Simulation summary

BEEF-vdW on rev-vdW-DF2 geometries run on (001) face of bare monoclinic WO3, ordered monolayer of the sulfonic acid C18H38O3S (R-SO3H → RSO3* + H*, R = octadecyl, H* on a surface anion), coverage 1.84 molecules nm⁻², 1 per surface cell (remark: this kind of calculation missed its lab check; such changes were mostly too negative; protons moved, so the layer isn't quite the equation's product) finished: work function shift ΔΦ on coating (vacuum-level step, excluding band bending) = -0.46 eV
rev-vdW-DF2 run on dissociation of adsorbed Al(CH3)3I into adsorbed Al(CH3)3 and I on Mo(111) (remark: this method missed its lab check) finished: transition-state energy relative to the adsorbed reactant = 0.16 eV
harmonic transition-state theory on r2SCAN+rVV10//rev-vdW-DF2 run on reaction Hdmap* → dmap* + H* on Al/Ni-terminated NiAl(110), Hdmap: 1-dimethylamino-2-propanol, dmap: 1-dimethylamino-2-propoxide (remark: the same calculation in rev-vdW-DF2 missed its lab check on barriers) finished: log10 of the forward rate constant in s⁻¹ at 200 °C = 10.3, log10 of the forward rate constant in s⁻¹ at 300 °C = 10.6, log10 of the forward rate constant in s⁻¹ at 400 °C = 10.8, base-10 logarithm of the per-site reverse rate constant in s⁻¹ at 300 °C and unit coverages = 2.6, log10 of the reactive sticking coefficient at 300 °C = 0.0
RPBE//rev-vdW-DF2 run on [Ru(cyclo-CH2CHCHCHCHCH)(C6H6)] adsorbed on the (10-11) surface of ruthenium (remark: the same calculation in rev-vdW-DF2 missed its lab check) finished: formation energy (reference species: Ru(s), CH4(g), H2(g)) = 13.57 eV
RPBE on r2SCAN geometries run on MoN (space group Pnma), Ni migration by the vacancy mechanism, on Mo's site, paired with a vacancy of Mo, axes b < c < a (remark: the same calculation in r2SCAN missed its lab check; the perfect host can distort, which makes this less sure) finished: activation energy of diffusion at a fixed vacancy concentration = 1.86 eV
DFT-r2SCAN run on Ti2CN (space group I41/amd, #141), V_Ti^{0} center, ordered alloy (remark: not checked against measurements) finished: formation energy referenced to bulk Ti = 5.65 eV
HSE06 on r2SCAN geometries run on a-In–Ga–Zn–O with cation ratio In:Ga:Zn = 1:1:4, O atom (neighbours Zn at 1.94 Å (which has 4 O), In at 2.07 Å (5 O), In at 2.11 Å (5 O); 2.54 Å from the defect) at interstitial H (charge -1; as H on metal; nearest metals Ga at 1.6 Å, In at 2.2 Å, Zn at 2.5 Å, In at 3.4 Å and Ga at 3.5 Å) (remark: such values missed their lab check; a learned potential made the glass; usually not the lowest form at this charge; includes a lasting rearrangement of the glass) finished: nuclear quadrupole coupling constant C_Q of ¹⁷O = 4.09 MHz, η (EFG) = 0.55
ωB97X-D3(BJ) run on gaseous GaCl(AsH3)⁻, doublet, anion of: (arsine)chlorogallium finished: zero point energy (ZPE) = 0.657 eV, smallest harmonic wavenumber = 85 cm-1, highest harmonic vibrational frequency = 2253 cm-1
rev-vdW-DF2 run on Pd-Al compound PdAl (space group P213, #198), (210) slab, outer planes as cut: AlPd/AlPd/Pd/Al at depths of 0.0/1.5/1.7/1.8 Å (remark: not checked against measurements) finished: electron work function = 4.42 eV
HSE06-D3(BJ)//r2SCAN+rVV10 run on bare (010) surface of β-Ga2O3, reaction Ga* + CH3COOH(g) → Ga(CH3COO)* + H* (on O) at a top Ga atom (originally bonded to 3 O), 1.37 nm² surface cell (remark: not checked against measurements; the surface is metastable, as it has a lower form) finished: ΔE of ligand uptake = -3.51 eV
HSE06 on r2SCAN geometries run on a-In–Ga–Zn–O with cation ratio In:Ga:Zn = 1:4:1, Ga atom (neighbours O at 1.86, 1.86 and 1.88 Å; H at 1.60 Å; nearest metal Ga at 3.02 Å; 1.6 Å from the defect) at an O vacancy holding two H (charge 0; as two H on metals; the missing O was bonded to 3 Ga; nearest metals Ga at 1.8 Å, Ga at 2.0 Å, Ga at 2.4 Å, Ga at 2.8 Å and Zn at 3.2 Å) (remark: such values missed their lab check; a learned potential made the glass) finished: nuclear quadrupole coupling constant C_Q of ⁷¹Ga = 18.8 MHz, η (EFG) = 0.79
harmonic transition-state theory on optB88-vdW//rev-vdW-DF2 run on reaction RhCp(CO)2* + O* → RhCp(CO)* + CO2* on Rh(211) (remark: the same calculation in rev-vdW-DF2 missed its lab check on barriers; the saddle is only one stage's, and another may be higher; the barrier may be far too high, as the path may not begin at the reactant's lowest pose; DFT didn't follow the whole path) finished: base-10 logarithm of the per-site reverse rate constant in s⁻¹ at 300 °C and unit coverages = 3.7
r2SCAN+rVV10 run on porous carbon-doped oxide (SiCOH) with a methyl-to-silicon ratio of 2:3 (Si27C18O45H54 supercell), reaction Si-O + NH3 → Si-NH2 + H-O of one molecule with one Si-O bond, state: product, site: one bond picked for low ETS, r = 1.64 Å, attacked Si coordination: 3 O + 1 C, leaving O coordination: 2 Si at 128° to the bond (remark: the glass is a bond-switching model) finished: leaving-group distance d(Si–O_lg) at the attacked Si = 3.32 Å, distance between the attacked Si and the N of the molecule = 1.74 Å, N(molecule)–H(transferred) distance = 1.77 Å, O(leaving)–H(transferred) distance = 0.99 Å
harmonic transition-state theory on optB88-vdW//rev-vdW-DF2 run on SiH3SiH2SiH2* → SiH3SiH2* + SiH2* on the Si-terminated TiSi(210) surface (b < c < a) (remark: the same calculation in rev-vdW-DF2 missed its lab check on barriers; an adsorbate has partly split) finished: log10 of the forward rate constant in s⁻¹ at 200 °C = 5.9, log10 of the forward rate constant in s⁻¹ at 300 °C = 7.3, log10 of the forward rate constant in s⁻¹ at 400 °C = 8.2
TASK on r2SCAN geometries run on 4H-SiC (P63mc) with Bi on 2.78% of the C sites (1.3×10²¹ cm⁻³), periodic array of neutral dopants, site beside 4 Si (hexagonal), at the undoped r2SCAN lattice, site symmetry 3m, no spin-orbit coupling (remark: the same calculation in HSE06 missed its lab check; another form is close in energy, and other methods may prefer it) finished: free-carrier optical mass for light polarised along c (rigid-band host, equal electron concentration) = 0.631 m₀, free-carrier optical mass for light polarized perpendicular to c (rigid-band host, equal electron concentration) = 0.369 m₀
DFT-r2SCAN run on a-In–Ga–Zn–O with cation ratio In:Ga:Zn = 10:1:1, In atom (bonded to 6 O; 3.66 Å from the defect) (the lower in coupling of 2 such) at an O vacancy holding two H (charge 0; as two H on metals; the missing O was bonded to 4 In; nearest metals In at 2.1 Å, In at 2.2 Å, In at 2.3 Å, In at 2.3 Å and In at 3.4 Å) (remark: such values missed their lab check, which had only other elements; a learned potential made the glass) finished: ¹¹⁵In quadrupolar coupling constant C_Q = -194 MHz, η (EFG) = 0.65
r2SCAN + T-matrix and Boltzmann transport run on Si-I, Co_Si center, N_defect = 1e20 cm^-3, charge state +1, free-carrier scattering omitted (remark: this method missed its lab check on dopants that give free carriers) finished: LTC at room temperature with a 20 nm boundary MFP = 13.1 W/(m·K), LTC at room temperature with a 100 nm boundary MFP = 25.8 W/(m·K), LTC at room temperature with a 1000 nm boundary MFP = 44.6 W/(m·K)
DFT-r2SCAN run on hafnium oxide (HfO2) (space group P42/nmc, #137), N_O center finished: local magnetic moment on the N atom in charge state +4, within its PAW sphere = 0.44 μB, local magnetic moment on the N atom in charge state +2, within its PAW sphere = 0.55 μB
ωB97X-D3(BJ) run on gaseous OsI2⁻, quartet, anion of: osmium diiodide finished: r(Os-I) (center to ligand) = 2.572 Å, I-Os-I bond angle = 180 deg
PBEsol ΔSCF on r2SCAN geometries run on 4H-SiC (space group P63mc, #186), As_Si–H_i complex, 4H polytype, charge 0, on the Si site with 4 C at 1.88 to 1.89 Å, atom: C with 4 Si at 1.86 to 1.89 Å, 2.2 Å from the defect (remark: such values missed their lab check) finished: carbon 1s core-electron binding energy minus its value at the same site in the defect-free lattice = -0.21 eV, C 1s core-level binding energy shift relative to the average over C sites in the perfect crystal = -0.18 eV
r2SCAN+rVV10 run on a-TiO2 with a surface OH coverage of 4.1 per nm², reaction O-H* + Ru(tmm)(CO)3 → O-Ru(CO)3(tmm·H)* (Ru(tmm)(CO)3 = tricarbonyl(trimethylenemethane)ruthenium) at a full inhibitor layer of bis(dimethylamino)dimethylsilane (bound by SiMe2(NMe2)2 + H* → SiC4H12N* + C2H7N; 2.0 per nm²), less one molecule per cell,, 1.46 nm² supercell (remark: one patch of a glass that a learned potential made) finished: reacting H···C separation at the transition state = 2.00 Å, reacting Ru···O separation at the transition state = 2.68 Å, reacting O···H separation at the transition state = 0.99 Å, reacting Ru···C separation at the transition state = 3.14 Å
scalar-relativistic r2SCAN run on an isolated pair of neutral Br and Kr atoms, lowest electronic state found, positive if the Kr end is positive finished: electric dipole moment at an internuclear distance of 2.2 Å = 2.12 D, electric dipole moment at an internuclear distance of 2.4 Å = 2.00 D, electric dipole moment at an internuclear distance of 2.6 Å = 1.74 D, electric dipole moment at an internuclear distance of 2.8 Å = 1.43 D, electric dipole moment at an internuclear distance of 3 Å = 1.10 D
DFT-r2SCAN run on CaF2 (space group Fm-3m), As on Ca's site (remark: this charge state isn't settled) finished: minimum As–F interatomic distance in charge state +3 = 1.73 Å, off-centre displacement of the As atom at charge +3 = 0.49 Å, minimum As–F interatomic distance in charge state 0 = 2.12 Å, off-centre displacement of the As atom at charge 0 = 0.01 Å, minimum As–F interatomic distance in charge state -1 = 2.11 Å, off-centre displacement of the As atom at charge -1 = 1.10 Å
HSE06-D3(BJ) on r2SCAN+rVV10 geometries run on one He atom on free-standing monolayer h-BN with a four-atom hole (one N and its three neighbours) whose 6 rim atoms are replaced by O, at the maximum of the minimum-energy path through the sheet finished: computed gap between the highest occupied and lowest unoccupied states at Γ for a sheet supercell of 68 atoms = 5.85 eV
r2SCAN+rVV10 run on a-Si3N4 with 4.3 NH2/nm² and 4.3 NH/nm², butanal adsorbed, 1.16 nm² supercell (remark: not checked against measurements; one patch of a glass that a learned potential made; the slab has a lower form) finished: ΔE_ads for the molecularly adsorbed state (negative = stable) = -0.71 eV
r2SCAN with half a core hole run on a-In–Ga–Zn–O with cation ratio In:Ga:Zn = 5:1:3, O atom (neighbours Zn at 1.91 Å (which has 4 O), Zn at 2.00 Å (4 O), Zn at 2.03 Å (5 O), In at 2.12 Å (5 O)), defect-free, melt-quenched sample 1, broadened by 1 eV, energy scale aligned to the experimental peak of ZnO (remark: not checked against measurements; a learned potential made the glass) finished: O K-edge XANES peak height (absolute cross section, peak 1 of 3) = 1.07 Mb, σ_peak (O K-edge, 2nd of 3 peaks) = 0.95 Mb, peak absorption cross section σ_peak at the oxygen K edge (3rd peak out of 3) = 0.60 Mb
transition-state theory on r2SCAN+rVV10 run on wurtzite CoO(0001) with 5.7 bridging OH per nm² (a model of cobalt's native oxide), reaction MoCl5 → MoCl4* + Cl* at a full inhibitor layer of acetylacetone (enol) (bound by Hacac + OH* → C5H7O2* + H2O; 2.8 per nm²), 1.40 nm² cell, gas at 10 Pa (remark: not checked against measurements; a higher saddle may lie on the way; from a constrained structure, not a true saddle; its electronic state is in doubt; other bonds change too; the product can fall back, so it assumes a further step that takes 1 s; with estimated vibrations) finished: base-10 logarithm of the per-site net rate in s⁻¹ at 250 °C, assuming no competing reactions = -2.1, base-10 logarithm of the per-site net rate in s⁻¹ at 400 °C, assuming no competing reactions = -1.5, base-10 logarithm of the per-site net rate in s⁻¹ at 550 °C, assuming no competing reactions = -1.2
r2SCAN+rVV10 run on Nb(OEt)5 adsorbed on α-cristobalite SiO2(101) with 4.9 single silanols per nm², coverage 0.61 per nm², intact finished: adsorption-induced deformation energy of the surface = 0.33 eV, deformation energy of the adsorbate = 0.68 eV, interaction energy of adsorbate and substrate frozen in their adsorbed geometries = -2.52 eV, non-local van der Waals contribution to the adsorption energy = -0.75 eV
DFT-r2SCAN run on amorphous phase of InGaZnO4 (270 K/ps quench), Ga atom (bonded to 4 O at 1.87 to 1.93 Å), quenched structure 8, no defects (remark: such values missed their lab check; a learned potential made the glass) finished: nuclear quadrupole coupling constant C_Q of ⁷¹Ga = -23.8 MHz, η (EFG) = 0.38
DFT-r2SCAN run on titanium silicide (TiSi2) (space group Fddd, #70), C54 cell with b < a < c, [001] tension with full relaxation of lateral and shear stresses finished: [100] lateral strain at a longitudinal tensile strain of 1% = 0.0 %, [100] lateral strain at a longitudinal tensile strain of 2.5% = -0.1 %, [100] lateral strain at a longitudinal tensile strain of 5% = -0.3 %, [100] lateral strain at a longitudinal tensile strain of 7.5% = -0.5 %
r2SCAN+rVV10//rev-vdW-DF2 run on the reaction Co(CO)3(NO)(g) + 5/2 H2(g) → Co(s) + 3 CO(g) + NH3(g) + H2O(g) (remark: this method missed its lab check, putting depositions too far uphill) finished: electronic contribution to the reaction energy = -0.84 eV, free energy change of the reaction at 200 °C, 1 bar of each gas = -1.72 eV, free energy change of the reaction at 300 °C, 1 bar of each gas = -1.96 eV, free energy change of the reaction at 400 °C, 1 bar of each gas = -2.20 eV
DFT (LDA) run on monoclinic (P21/c) Hf0.5Zr0.5O2 with Al on 6.25% of the cation sites and compensating vacancies on 1.56% of the O sites, stress-free, one quasi-random Hf15Zr15Al2O63 cell (remark: not checked against measurements) finished: tr(ε∞)/3 = 5.02